Calculated properties

When HgB2C8N8 [P-3m1] (at 0.5 GPa) is calculated with B3PW91, the calculated energy band gap is 6.7 eV.